DFT results

formula & symmetry & system & functional & remark & result \\
\hline
Mg₂LaPrPt₂In₆ & Pmm2, No. 25 & - & MACE-MPA-0 (machine-learned potential) & - & G_VRH 28.11 GPa; Young's modulus (Voigt–Reuss–Hill average) 74.09 GPa; ω_max(Γ) of the simulation cell 316.4 cm^-1; ΔH_mix relative to MgLaPtIn₃ (Pmma) and MgPrPtIn₃ (Pmma) 0.168 meV/atom; VRH Poisson's ratio 0.318; longitudinal sound velocity v_l (polycrystalline) 3.569 km s⁻¹ \\
Sc₅Ag₄Zn & P4/mmm, No. 123 & - & HSE06 & doubtful: it includes the strain energy of another functional's geometry & heat of formation -0.31 eV atom⁻¹ \\
TiSn₂S₆ & - & vanadium on the Sn site in a sheet, 12.5% V-doped & PBEsol & - & vacuum work function 6.10 eV \\
TiMoSe₄ & Cm, No. 8 & 2D form, 3 ML & LDA & - & theoretical electronic band gap 0.00 eV \\
Al₄GaN₃As₂ & P1, No. 1 & - & HSE06 & - & conduction-band effective mass 0.30 m₀ \\
TaWMoP₃ & P-6m2, No. 187 & Ag on the Mo site (Ag(Mo)), 1 of 6 replaced & PBEsol & - & DOS within ~0.4 eV of E_F 0.400 states/eV per atom \\
TaCo₄Al₃ & I4/mmm, No. 139 & - & HSE12 & - & DOS within ~0.4 eV of E_F 0.285 states/eV per atom; near-E_F spin polarization -34.67 %; largest local spin magnetic moment μ_spin 1.132 μ_B \\
La2O & P4/mmm & - & BLYP & - & DOS within ~0.2 eV of E_F 0.985 states/eV per atom; mean Fermi velocity ⟨v_F⟩ 4.006 10⁵ m/s \\
Cs₂Rb₂Na₈AsP₃ & Fmm2, No. 42 & - & HSE06 & - & crystal density 2.599 g/cm³; mean nearest-neighbour (NN) spacing 3.120 Å; lattice parameter a 9.991 Å; lattice parameter b 13.75 Å; unit-cell edge length c 14.67 Å; mean bond length at the As site for 6-fold coordination 3.017 Å \\
LaPtGe₂ & Cmcm, No. 63 & - & SG4 & doubtful: it includes the strain energy of another functional's geometry & heat of formation -1.00 eV atom⁻¹ \\
Ca₂CuO₃ & Immm, No. 71 & H on the O site (H(O)) (next to 1 Cu), 16.7% H-doped & PBEsol+U & doubtful: the average over energy may be far from the value at the Fermi level itself, and can even change the other way & DOS within ~0.4 eV of E_F 0.235 states/eV per atom \\
Ta₂Nb₉ & C2/m, No. 12 & neutral Nb monovacancy (V(Nb)) (site 4 of 5), simulation box of 33 atoms & OFR2 & - & DOS within ~0.4 eV of E_F 1.366 states/eV per atom \\
ZrNb₂C₂ & - & (100)-oriented slab, roughly 10 angstroms thick, using the ordered phase's crystallographic axes, outermost carbon atoms replaced by silicon & PBEsol & - & vacuum work function 4.61 eV \\
Ba₅Mg₄Ga & P4/mmm, No. 123 & (1 0 1) surface, 8.1 Å thick film & HSE06 & - & vacuum work function 2.66 eV \\
Pt₅Sn & C2/m, No. 12 & neutral Pt monovacancy (V(Pt)) (site 3 of 3), simulation box of 36 atoms & r²SCAN & - & DOS within ~0.4 eV of E_F 0.724 states/eV per atom \\
Ti₃GaC & P4/mbm, No. 127 & (1 0 1) surface, 11.8 Å thick film & r²SCAN & - & surface energy σ 2.64 J/m² \\